1. Mg2IrAg [P4/mmm]: DFT (r2SCAN) permittivity at 633 nm (ε1) -5.3, permittivity at 633 nm (ε2) 13
2. La2PdPt4As3 [P-4m2]: DFT (r2SCAN) permittivity at 633 nm (ε1) 4.9, permittivity at 633 nm (ε2) 17
3. Cu5GaAl2 [I4/mmm]: DFT (r2SCAN) permittivity at 633 nm (ε1) -8.1, permittivity at 633 nm (ε2) 23
4. BaNiZn4 [Immm]: DFT (r2SCAN) permittivity at 633 nm (ε1) -6.2, permittivity at 633 nm (ε2) 15